Calculated properties

Q: What does rev-vdW-DF2 give for MoO2(acac)2 adsorbed on Mo(110) precovered with 4.6 H per nm² (1.75 nm² cell, acac: acetylacetonate) (remark: an adsorbed state may be short-lived)?
A: The minimum Mo(ads)-Mo(surf) bond distance is 2.57 Å, the minimum adsorbate–surface C–Mo distance is 2.27 Å, the minimum adsorbate–surface H–Mo distance is 2.17 Å, the minimum adsorbate–surface O–Mo distance is 2.04 Å, the length of the longest C-C bond within the adsorbed species is 1.53 Å and the longest Mo-O bond length in the adsorbate is 2.19 Å.